1. Ni13Pd4Zn2In5N4 (P4/mmm): r2SCAN meta-GGA crystal density 9.46 g cm⁻³, E_hull (compound itself excluded from the hull) 36 meV/atom, cohesive energy of the solid 4.19 eV/atom, Fermi-level density of states 0.39 per eV per atom
2. NdLi₃OTeSe (P4/nmm, no. 129): r2SCAN+rVV10 crystal density 4.76 g cm⁻³, E_hull (compound itself excluded from the hull) 49 meV/atom
3. hollandite titanium dioxide (I4/m, no. 87): r2SCAN meta-GGA crystal density 3.45 g cm⁻³, E_hull (compound itself excluded from the hull) 65 meV/atom, cohesive energy of the solid 6.72 eV/atom [experiment: density 3.46 g/cm³ (hollandite TiO2(H)); TiO2 (phase not stated): cohesive energy 6.47 eV per atom]
4. Hf2Ta2GaC3 (R-3m): r2SCAN meta-GGA crystal density 12.74 g cm⁻³, E_hull (compound itself excluded from the hull) 63 meV/atom, cohesive energy of the solid 7.57 eV/atom, Fermi-level density of states 0.37 per eV per atom
5. ZnCd₂MgTe₄ (I4̄, no. 82): r2SCAN meta-GGA crystal density 5.18 g cm⁻³, E_hull (compound itself excluded from the hull) 8 meV/atom, cohesive energy of the solid 2.48 eV/atom
6. BiBa₃O (Pm3̄m, no. 221): r2SCAN+rVV10 crystal density 6.67 g cm⁻³, E_hull (compound itself excluded from the hull) 25 meV/atom, cohesive energy of the solid 4.17 eV/atom, Fermi-level density of states 0.53 per eV per atom
7. Hf₆BiCeSi₈O₃₂ (I4̄, no. 82): r2SCAN meta-GGA crystal density 6.67 g cm⁻³, E_hull (compound itself excluded from the hull) 40 meV/atom, cohesive energy of the solid 6.83 eV/atom
8. theta-copper dialuminide (I4/mcm, no. 140): r2SCAN meta-GGA crystal density 4.53 g cm⁻³, E_hull (compound itself excluded from the hull) 49 meV/atom, cohesive energy of the solid 3.86 eV/atom, Fermi-level density of states 0.32 per eV per atom [experiment: density 4.357 g/cm³ (C16)]
9. In₂TeO₆ (indium tellurate) (P321, no. 150): r2SCAN+rVV10 crystal density 6.82 g cm⁻³, E_hull (compound itself excluded from the hull) -91 meV/atom, cohesive energy of the solid 4.42 eV/atom
10. Sn₃Al₂Cd₃As₈ (P4̄2m, no. 111): r2SCAN+rVV10 crystal density 5.26 g cm⁻³, E_hull (compound itself excluded from the hull) 36 meV/atom, cohesive energy of the solid 3.15 eV/atom
11. InScS₂ (R3̄m, no. 166): r2SCAN meta-GGA crystal density 4.10 g cm⁻³, E_hull (compound itself excluded from the hull) 49 meV/atom, cohesive energy of the solid 4.58 eV/atom
12. orthorhombic magnesium silicon nitride (Pna2₁, no. 33): r2SCAN meta-GGA crystal density 3.15 g cm⁻³, E_hull (compound itself excluded from the hull) -215 meV/atom, cohesive energy of the solid 5.36 eV/atom [experiment: density 3140 kg/m³ (ceramic, 300 K)]
13. AgCuReCl6 (R-3): r2SCAN+rVV10 crystal density 4.80 g cm⁻³, E_hull (compound itself excluded from the hull) 22 meV/atom, cohesive energy of the solid 3.38 eV/atom
14. Ti₈Sb₆Se₉S₁₆ (P1, no. 1): r2SCAN+rVV10 crystal density 4.22 g cm⁻³, E_hull (compound itself excluded from the hull) 24 meV/atom, cohesive energy of the solid 4.34 eV/atom, Fermi-level density of states 0.29 per eV per atom
15. AuZr₂C (P6₃/mmc, no. 194): r2SCAN meta-GGA crystal density 9.56 g cm⁻³, E_hull (compound itself excluded from the hull) 76 meV/atom, cohesive energy of the solid 6.36 eV/atom, Fermi-level density of states 0.87 per eV per atom
16. Rh₉Y₂Sr (R3̄m, no. 166): r2SCAN meta-GGA crystal density 9.46 g cm⁻³, E_hull (compound itself excluded from the hull) -1 meV/atom, cohesive energy of the solid 5.37 eV/atom, Fermi-level density of states 0.97 per eV per atom